Calculated properties

[dielectric-dependent r2SCAN hybrid on r2SCAN geometries] Si (Fd-3m), Se on Si's site at the Frank partial of interstitial type, Burgers vector 1/3⟨111⟩, line along ⟨110⟩, fault plane (111), core structure: 5/7 ring, with every atom fourfold, one defect per 15.4 Å of line (remark: the same calculation in r2SCAN missed its lab check): Eb to the dislocation (Eb > 0 attractive), EF at midgap, q_core = 0, q_bulk = +1 = 1.37 eV